crystal & symmetry & method & result \\
\hline
GdAuSi & P63/mmc & r²SCAN & V/N 21 A^3/atom \\
ScMgB & R-3m & r²SCAN & bulk resistivity times mean free path along the axis where the product is largest 26.6 ×10⁻¹⁶ Ω m²; spin polarisation of the current -19 % \\
rutile PtO2 & P42/mnm & HSE06 + SOC & CBM effective mass 0.34 m_e \\
OsF6 & Pnma & r2SCAN+rVV10 & energy offset ΔE to the next same-spin valence band 0.00 eV \\